formula	space group	case	functional	remark	adsorption energy of S by RPBE [eV]
(001) Ag₃Sb surface	Pmmn, #59	-	RPBE	-	0.25
epsilon-Ag3Sn	Pmmn	(001) surface	RPBE	-	-0.08
(001) Ag₁₀PdSb surface	C2/m, #12	-	RPBE	relaxed again to a volume 12% larger than its try's	0.41